Computed values

- OsAgF$_{6}$ (R$\bar{3}$, #148): DFT-r2SCAN enthalpy of formation -1.86 eV/atom
- Pt$_{10}$LaCa (Pmmm, #47): DFT-r2SCAN enthalpy of formation -0.71 eV/atom
- KLiTiSe3 (C2/c): r²SCAN+rVV10 enthalpy of formation -1.40 eV/atom
- Tl$_{2}$NaF$_{3}$ (Immm, #71): r²SCAN+rVV10 enthalpy of formation -2.19 eV/atom